Simulation summary

1. Heusler Rh2MnGe (space group Fm-3m): r2SCAN+rVV10 average volume per atom 13.6 Å3/atom
2. SrCoPd (space group Imma): r²SCAN average volume per atom 19.3 Å3/atom
3. Be<sub>10</sub>Si<sub>3</sub>O<sub>16</sub> (space group Pmn2<sub>1</sub>): r²SCAN average volume per atom 8.2 Å3/atom
4. Na<sub>3</sub>CdOF<sub>3</sub> (space group P4/mmm): r²SCAN average volume per atom 12.3 Å3/atom
5. Ag2ScSbO5 (space group P-1): r2SCAN+rVV10 average volume per atom 13.9 Å3/atom
6. Al<sub>2</sub>ZrN<sub>3</sub> (space group P6<sub>3</sub>mc): r²SCAN average volume per atom 11.2 Å3/atom
7. Cr<sub>3</sub>Al<sub>3</sub>C (space group Fd-3m): GGA-PBEsol average volume per atom 11.5 Å3/atom
8. Nb3CrZn2C (space group Fd-3m): GGA-PBEsol average volume per atom 13.8 Å3/atom
9. Ir<sub>2</sub>Zn<sub>3</sub>Sn<sub>5</sub> (space group P3): r²SCAN average volume per atom 21.7 Å3/atom
10. CaMo<sub>3</sub>P (space group P-3m1): r²SCAN average volume per atom 19.0 Å3/atom
11. Ba<sub>8</sub>Mn<sub>3</sub>Os<sub>4</sub>WO<sub>24</sub> (space group R-3m): r2SCAN+U average volume per atom 13.6 Å3/atom
12. CaNiScO<sub>4</sub> (space group P2<sub>1</sub>2<sub>1</sub>2<sub>1</sub>): r2SCAN+U average volume per atom 11.3 Å3/atom
13. TiMoO4F2 (space group P21/m): r2SCAN+rVV10 average volume per atom 11.9 Å3/atom
14. Hf<sub>4</sub>CrGa<sub>3</sub>N (space group P-31m): r²SCAN average volume per atom 16.1 Å3/atom
15. ScZr<sub>8</sub>Co<sub>9</sub>Ni<sub>3</sub>Sn<sub>9</sub> (space group P31m): GGA-PBEsol average volume per atom 17.0 Å3/atom
16. Ru<sub>3</sub>Au<sub>5</sub> (space group Pmmn): r²SCAN average volume per atom 16.1 Å3/atom